{"formula": "K3NiO4", "sg": "P-1", "xc": "r²SCAN+U", "energy of formation [eV/atom]": -1.2}